| compound | space group | system | method | result |
|---|---|---|---|---|
| Ag2TlAsS4 | I222 | (001) surface, 12.1 Å film | HISS | calculated Eg (direct) 2.762 eV |
| (101̄0)-oriented NiScLaP₂ surface | #186 | 10.4 Å film | r²SCAN | electron work function 3.13 eV |